Crystal	Space group	Functional	Interband ε2 (3 eV)	Interband ε2 (5 eV)
orthorhombic Ru3TaY2	#65	DFT-r2SCAN	18	12